m-HfO2, Pd substituting for Hf, charge +2, spin 1, about C1 symmetry, nucleus: Pd with 6 O at 1.94 to 2.10 Å, part of the defect, 2.0 Å from the atom with the most spin
functional: r2SCAN on HSE06 geometries
remark: transition-metal guests' couplings missed their lab check; the orbital term is left out, and may be large
axial ¹⁰⁵Pd hyperfine coupling b (A∥ = a + 2b): 3.31 MHz

monoclinic ZrO2, Pd substituting for Zr, charge +1, spin 1/2, about C1 symmetry, nucleus: Pd with 6 O at 1.94 to 2.11 Å, part of the defect, 2.0 Å from the atom with the most spin
functional: DD-PBE0 on HSE06 geometries
remark: transition-metal guests' couplings missed their lab check; a lower, rearranged state exists; the orbital term is left out, and may be large
axial ¹⁰⁵Pd hyperfine coupling b (A∥ = a + 2b): 4.53 MHz